Calculations on the (0001) facet of Al₂Ti₄N₃ [P-3m1, #164] with r2SCAN (remark: on (0001), next to Al) yield a barrier to splitting gaseous H2 in r2SCAN of 0.72 eV, a transition-state energy for splitting H2 in r2SCAN of 0.72 eV and an energy of H2's fragments side by side in r2SCAN of -0.39 eV.
With r2SCAN, we obtain for the (010) surface of NaScSiO4 [Pnma] (remark: on (010), next to Na, O and Sc) a barrier to splitting gaseous H2 in r2SCAN of 0.2 eV, a barrier to splitting adsorbed H2 in r2SCAN of 0.35 eV, a transition-state energy for splitting H2 in r2SCAN of 0.20 eV and an energy of H2's fragments side by side in r2SCAN of 0.07 eV.
With r2SCAN, we obtain for the (010) facet of La₆TeI₁₀ [P-1, #2] (remark: on (010), next to La) a barrier to splitting gaseous H2 in r2SCAN of 1.03 eV, a barrier to splitting adsorbed H2 in r2SCAN of 1.19 eV and a transition-state energy for splitting H2 in r2SCAN of 1.03 eV.
Calculations on the (100) surface of Co4GeP3 [P21/m] with r2SCAN (remark: on (100), nearest to Co) yield a barrier to splitting gaseous H2 in r2SCAN of 0.06 eV.